| compound | space group | method | result | measured |
|---|---|---|---|---|
| CrSeO6 | P4/mmm, No. 123 | CHGNet 0.3.0 (machine-learned potential) | softest optical mode frequency at q = 0 (negative if unstable) -322.4 cm⁻¹ | - |
| Co2Pt7 | P-31m, No. 162 | SevenNet-0 (machine-learned potential) | softest optical mode frequency at q = 0 (negative if unstable) 44.30 cm⁻¹ | - |
| Cs2PtF6 | Fm-3m | DFT-PBEsol | softest optical mode frequency at q = 0 (negative if unstable) 58.87 cm⁻¹; ε_∞ (isotropic average) 2.344; static refractive index n(0) averaged over directions 1.531; birefringence n_∥ − n_⊥ relative to the optic axis 0.000 | Cs2PtF6 (P-3m1): refractive index 1.573 (single crystal, middle principal value) |
| La2PbHfO6 | R3, No. 146 | SevenNet-0 (machine-learned potential) | softest optical mode frequency at q = 0 (negative if unstable) 69.17 cm⁻¹ | - |
| V4Fe5Ga | P4/mmm, No. 123 | PET-OMat-S (machine-learned potential) | softest optical mode frequency at q = 0 (negative if unstable) 73.77 cm⁻¹ | - |
| FeRhAl2 | P4/mmm | SevenNet-0 (machine-learned potential) | softest optical mode frequency at q = 0 (negative if unstable) 140.9 cm⁻¹ | - |
| Pb3Sc4O9 | R3, No. 146 | SevenNet-0+D3(BJ) (machine-learned potential) | softest optical mode frequency at q = 0 (negative if unstable) -41.14 cm⁻¹ | - |
| CsNa2Sb | R3m, No. 160 | SevenNet-0 (machine-learned potential) | softest optical mode frequency at q = 0 (negative if unstable) 46.47 cm⁻¹ | - |
| Co2Pd2Ni3 | R3m | SevenNet-l3i5 (machine-learned potential) | softest optical mode frequency at q = 0 (negative if unstable) 36.14 cm⁻¹ | - |
| HgCd4Te5 | R3m, No. 160 | DFT (LDA) | softest optical mode frequency at q = 0 (negative if unstable) 18.84 cm⁻¹ | - |
| NaAlSe2 | P-3m1, No. 164 | SevenNet-0+D3(BJ) (machine-learned potential) | softest optical mode frequency at q = 0 (negative if unstable) 118.7 cm⁻¹ | - |
| Ti5Ru3Ga2 | P3m1, No. 156 | PET-OMat-S (machine-learned potential) | softest optical mode frequency at q = 0 (negative if unstable) 24.93 cm⁻¹ | - |